DFT results

| Compound | Space group | Method | Result |
|---|---|---|---|
| (101)-oriented tetragonal AsFRhSr surface | P4/nmm, #129 | RPBE | adsorption energy of C by RPBE 3.27 eV; adsorption energy of CH3 by RPBE 0.73 eV; adsorption energy of C less that of CH3 by RPBE 2.54 eV |
| (211)-oriented tetragonal CaCu4In2Zn5 surface | P4/mbm, #127 | DFT (r2SCAN) | surface energy 1.16 J/m2 |